Calculated properties

Tl$_3$Ce$_3$ZrSe$_8$ (space group R$\bar{3}$m, #166) | r²SCAN+rVV10 | conduction-band density-of-states effective mass: 0.79 m₀ | effective conduction band density of states (300 K): 1.8e+19 per cm³ | energy of the next same-spin conduction band above the lowest conduction band: 0.28 eV | spin splitting between the conduction band edges: 0.08 eV | hole density-of-states effective mass: 22 m₀ | valence-band effective DOS at 300 K: 2.6e+21 per cm³
Li3HfV2S6 (space group C2/m) | r2SCAN meta-GGA | conduction-band density-of-states effective mass: 13 m₀ | effective conduction band density of states (300 K): 1.1e+21 per cm³ | energy of the next same-spin conduction band above the lowest conduction band: 0.82 eV | valence-band hole effective mass: 2.8 m₀ | hole density-of-states effective mass: 2.8 m₀ | valence-band effective DOS at 300 K: 1.2e+20 per cm³
C14H15Cl2N3Zn (space group P-1) | r²SCAN+rVV10 | conduction-band density-of-states effective mass: 5.4 m₀ | effective conduction band density of states (300 K): 3.2e+20 per cm³ | energy difference between the first and second conduction bands: 0.16 eV | valence-band hole effective mass: 4.0 m₀ | hole density-of-states effective mass: 4.2 m₀ | valence-band effective DOS at 300 K: 2.1e+20 per cm³
Na3ScCr2S6 (space group C2/m) | r2SCAN meta-GGA | conduction-band density-of-states effective mass: 13 m₀ | effective conduction band density of states (300 K): 1.2e+21 per cm³ | energy of the next same-spin conduction band above the lowest conduction band: 0.01 eV | valence-band hole effective mass: 6.9 m₀ | hole density-of-states effective mass: 10 m₀ | valence-band effective DOS at 300 K: 7.9e+20 per cm³
Ca2CoWO6 (space group C2/m) | r²SCAN+U | conduction-band density-of-states effective mass: 3.8 m₀ | effective conduction band density of states (300 K): 1.9e+20 per cm³ | energy of the next same-spin conduction band above the lowest conduction band: 0.30 eV | valence-band hole effective mass: 4.4 m₀ | hole density-of-states effective mass: 5.8 m₀ | valence-band effective DOS at 300 K: 3.5e+20 per cm³
C$_{14}$H$_{32}$B$_2$CoO$_{18}$ (space group P$\bar{1}$, #2) | r²SCAN+rVV10 | conduction-band density-of-states effective mass: 11 m₀ | effective conduction band density of states (300 K): 8.6e+20 per cm³ | energy of the next same-spin conduction band above the lowest conduction band: 0.01 eV | spin splitting between the conduction band edges: 0.03 eV | hole density-of-states effective mass: 16 m₀ | valence-band effective DOS at 300 K: 1.6e+21 per cm³
CaMn$_3$Br$_8$ (space group R$\bar{3}$m, #166) | r²SCAN+U+rVV10 | conduction-band density-of-states effective mass: 4.1 m₀ | effective conduction band density of states (300 K): 2.1e+20 per cm³ | energy of the next same-spin conduction band above the lowest conduction band: 0.00 eV | valence-band hole effective mass: 3.4 m₀ | hole density-of-states effective mass: 9.3 m₀ | valence-band effective DOS at 300 K: 7.1e+20 per cm³
Rb$_3$Fe$_2$S$_4$ (space group Pnma, #62) | r²SCAN+rVV10 | conduction-band density-of-states effective mass: 15 m₀ | effective conduction band density of states (300 K): 1.5e+21 per cm³ | energy of the next same-spin conduction band above the lowest conduction band: 0.00 eV | hole density-of-states effective mass: 18 m₀ | valence-band effective DOS at 300 K: 1.9e+21 per cm³ | energy separation to the next valence band of the same spin: 0.00 eV
CaCuSbTe$_3$ (space group P2$_1$/m, #11) | r²SCAN+rVV10 | conduction-band density-of-states effective mass: 0.58 m₀ | effective conduction band density of states (300 K): 1.1e+19 per cm³ | energy difference between the first and second conduction bands: 0.06 eV | valence-band hole effective mass: 0.79 m₀ | hole density-of-states effective mass: 3.7 m₀ | valence-band effective DOS at 300 K: 1.8e+20 per cm³
CsRbSrI$_4$ (space group I4mm, #107) | r²SCAN+rVV10 | conduction-band density-of-states effective mass: 0.46 m₀ | effective conduction band density of states (300 K): 7.8e+18 per cm³ | energy difference between the first and second conduction bands: 0.01 eV | valence-band hole effective mass: 2.8 m₀ | hole density-of-states effective mass: 4.0 m₀ | valence-band effective DOS at 300 K: 2e+20 per cm³
C8H12CuN6O4 (space group P-1) | r²SCAN+rVV10 | conduction-band density-of-states effective mass: 12 m₀ | effective conduction band density of states (300 K): 1e+21 per cm³ | energy of the next same-spin conduction band above the lowest conduction band: 0.00 eV | spin splitting between the conduction band edges: 0.89 eV | valence-band hole effective mass: 9.7 m₀ | hole density-of-states effective mass: 6.9 m₀
CaGaB$_3$O$_7$ (space group Cmme, #67) | r2SCAN meta-GGA | conduction-band density-of-states effective mass: 0.64 m₀ | effective conduction band density of states (300 K): 1.3e+19 per cm³ | energy difference between the first and second conduction bands: 0.84 eV | valence-band hole effective mass: 1.5 m₀ | hole density-of-states effective mass: 1.8 m₀ | valence-band effective DOS at 300 K: 5.8e+19 per cm³
Cs3Ba2USe6 (space group No. 12) | r²SCAN+rVV10 | conduction-band density-of-states effective mass: 6.8 m₀ | effective conduction band density of states (300 K): 4.4e+20 per cm³ | energy of the next same-spin conduction band above the lowest conduction band: 0.00 eV | hole density-of-states effective mass: 19 m₀ | valence-band effective DOS at 300 K: 2.1e+21 per cm³ | energy separation to the next valence band of the same spin: 0.16 eV
Tl$_2$MnSnTe$_4$ (space group I$\bar{4}$2m, #121) | r²SCAN+rVV10 | conduction-band density-of-states effective mass: 0.65 m₀ | effective conduction band density of states (300 K): 1.3e+19 per cm³ | energy of the next same-spin conduction band above the lowest conduction band: 0.14 eV | valence-band hole effective mass: 0.54 m₀ | hole density-of-states effective mass: 0.65 m₀ | valence-band effective DOS at 300 K: 1.3e+19 per cm³
Li3Pm3ZrSe8 (space group R-3m) | r²SCAN+rVV10 | conduction-band density-of-states effective mass: 0.56 m₀ | effective conduction band density of states (300 K): 1.1e+19 per cm³ | energy difference between the first and second conduction bands: 0.14 eV | valence-band hole effective mass: 0.78 m₀ | hole density-of-states effective mass: 1.9 m₀ | valence-band effective DOS at 300 K: 6.4e+19 per cm³
Ce$_2$HS$_2$F (space group P$\bar{6}$m2, #187) | r2SCAN meta-GGA | conduction-band density-of-states effective mass: 1.4 m₀ | effective conduction band density of states (300 K): 4e+19 per cm³ | energy of the next same-spin conduction band above the lowest conduction band: 0.09 eV | spin splitting between the conduction band edges: 0.21 eV | valence-band hole effective mass: 26 m₀ | hole density-of-states effective mass: 15 m₀